Computed values

compound; space group; functional; mixing enthalpy with respect to I4/mmm Ba3Hf2O7 and I4/mmm Ba3Zr2O7 [meV atom⁻¹]
orthorhombic Ba6Hf3ZrO14; Amm2, no. 38; PBEsol; 0.097